Computed values

Calculations on trigonal MoZr2Se3Te3 (P3m1, trigonal) with SG4 (remark: doubtful: it includes the strain energy of another functional's geometry) yield a ΔEf of -0.82 eV per atom.
With r2SCAN+D3(BJ), we obtain for SnMo3S2Se4Te2 (P3m1) (remark: doubtful: it includes the strain energy of another functional's geometry) a ΔEf of -0.57 eV per atom.
Calculations on tetragonal CaAuLi3 (I4mm, tetragonal) with DFT (PBEsol) yield a ΔEf of -0.30 eV per atom.
With hybrid DFT (HSE06), we obtain for tetragonal YLuTa2O8 (I-4, tetragonal) a ΔEf of -3.40 eV per atom.
With WC, we obtain for cubic Cs2NaCoC6N6 (Fm-3m, cubic) (remark: doubtful: it includes the strain energy of another functional's geometry) a ΔEf of -0.15 eV per atom.
With DFT (r2SCAN), we obtain for tetragonal CaAuHg3 (I4mm, tetragonal) a ΔEf of -0.34 eV per atom.
With optB88-vdW, we obtain for cubic double perovskite Sr2AlNbO6 a ΔEf of -3.54 eV per atom.
With BEEF-vdW, we obtain for Pt4RhCu5 (C2/m) a ΔEf of -0.09 eV per atom.